cubic gallium monoarsenide, pair made of boron replacing gallium and a vacant gallium site, charge -1, spin 1, about Cs symmetry, nucleus: As with 4 Ga at 2.45 to 2.48 Å, 7.9 Å from the atom with the most spin, mean of 2 alike by PBEsol on HSE06 geometries -> ⁷⁵As nuclear quadrupole coupling constant 10.1 MHz, Voronoi spin population of the atom 0.041 electrons